First-principles data

crystal	space group	method	result	lab value
rhombohedral Zr2B2C	R-3m, #166	GGA-PBE	mass density 6.29 g/cc; ΔE vs. competing phases 29 meV per atom; atomization energy per atom 7.48 eV per atom; DOS at the Fermi level 0.10 per eV per atom	-
orthorhombic VMo2NiB3	Cmcm, #63	r2SCAN+rVV10	mass density 8.07 g/cc; ΔE vs. competing phases 5 meV per atom; atomization energy per atom 6.45 eV per atom; DOS at the Fermi level 0.29 per eV per atom	-
monoclinic Ca5Au2	C2/c, #15	r2SCAN+rVV10	mass density 4.52 g/cc; ΔE vs. competing phases -6 meV per atom; atomization energy per atom 3.21 eV per atom; DOS at the Fermi level 0.77 per eV per atom	-
Pd3InBiSe2	R-3m	GGA-PBE	mass density 8.79 g/cc; ΔE vs. competing phases 46 meV per atom; atomization energy per atom 3.41 eV per atom; DOS at the Fermi level 0.46 per eV per atom	-
cubic double perovskite Sr2MgWO6	-	r²SCAN	mass density 6.43 g/cc; atomization energy per atom 6.04 eV per atom	-
tetragonal CaPdSi3	I4mm, #107	r²SCAN	mass density 4.36 g/cc; ΔE vs. competing phases 45 meV per atom; atomization energy per atom 4.56 eV per atom; DOS at the Fermi level 0.29 per eV per atom	-
monoclinic IrSiS	P21/c, #14	r²SCAN	mass density 8.76 g/cc; ΔE vs. competing phases -24 meV per atom; atomization energy per atom 5.64 eV per atom	-
orthorhombic SrLaScO4	Cmc21, #36	r²SCAN	mass density 5.40 g/cc; atomization energy per atom 6.57 eV per atom	-
MgHg	Pm-3m	GGA-PBE	mass density 8.70 g/cc; ΔE vs. competing phases -48 meV per atom; atomization energy per atom 1.07 eV per atom; DOS at the Fermi level 0.35 per eV per atom	-
orthorhombic NaGaS	Cmcm, #63	r²SCAN	mass density 3.32 g/cc; atomization energy per atom 3.23 eV per atom	-
Rb2In4O7	P-31m	r2SCAN+rVV10	mass density 6.13 g/cc; ΔE vs. competing phases 21 meV per atom; atomization energy per atom 4.30 eV per atom	density = 6.13 g/cm³ (calculated from X-ray cell)
tetragonal CsIF	I4/mmm, #139	r2SCAN+rVV10	mass density 4.66 g/cc; ΔE vs. competing phases 6 meV per atom; atomization energy per atom 3.01 eV per atom	-